Calculations on Pt3In7 (Im-3m) with a learned potential, Reuss's bound at 300 K, on a structure that the potential relaxed and DFT didn't yield a Reuss bulk modulus at room temperature from a machine-learning interatomic potential of 106.2 GPa. With PET-OMAD, Reuss's bound at 300 K (on a structure that the potential relaxed and DFT didn't), we obtain for Heusler ScNi2Sn a Reuss bulk modulus at room temperature from a machine-learning interatomic potential of 126 GPa. With a learned potential, Reuss's bound at 300 K, on a structure that the potential relaxed and DFT didn't, we obtain for Zn17V6O32 (P-1) a Reuss bulk modulus at room temperature from a machine-learning interatomic potential of 127 GPa. With PET-OMat, Reuss's bound at 300 K, on a structure that the potential relaxed and DFT didn't, we obtain for LiMn2FeO6 (R3) a Reuss bulk modulus at room temperature from a machine-learning interatomic potential of 137.4 GPa. With a learned potential, Reuss's bound at 300 K, on a structure that the potential relaxed and DFT didn't, we obtain for SnNb2O6 (C2/c) a Reuss bulk modulus at room temperature from a machine-learning interatomic potential of 106.9 GPa. Calculations on AgCd (Pnma) with PET-OMat, Reuss's bound at 300 K (on a structure that the potential relaxed and DFT didn't) yield a Reuss bulk modulus at room temperature from a machine-learning interatomic potential of 66 GPa. Calculations on SrLaTc4Si4 (Cmmm) with a learned potential, Reuss's bound at 300 K, on a structure that the potential relaxed and DFT didn't yield a Reuss bulk modulus at room temperature from a machine-learning interatomic potential of 117.4 GPa. Calculations on PrTeBr (P4/nmm) with PET-OMat, Reuss's bound at 300 K (on a structure that the potential relaxed and DFT didn't) yield a Reuss bulk modulus at room temperature from a machine-learning interatomic potential of 49 GPa.